First-principles data

| Crystal | Case | Method | Remark | Computed band gap (of a single domain, on the supercell's k-mesh) [eV] | Computed band gap (with the walls, on the supercell's k-mesh) [eV] | VBM position relative to the single-domain VBM [eV] | ΔE_CBM (vs. single domain) [eV] |
|---|---|---|---|---|---|---|---|
| the 180° domain wall on (010) in polar orthorhombic (Pca21) Zr0.75Hf0.25O2 | with the tetragonal pattern reversed and the polar layers in register, which is locally Pbca, cations ordered with one Hf in each 12-atom cell | r²SCAN+rVV10 | not checked against measurements | 4.48 | 4.41 | -0.01 | -0.07 |